compound & space group & method & unit-cell parameter a [Å] & cell length b [Å] & lattice constant c [Å] & calculated density [g cm⁻³] & average nearest-neighbor distance [Å] & angle β between the conventional lattice vectors a and c [deg] \\
\hline
monoclinic La5 Pt2 & C2/c & DFT-r2SCAN & 17.58 & 6.884 & 7.331 & 8.175 & 2.963 & 96.65 \\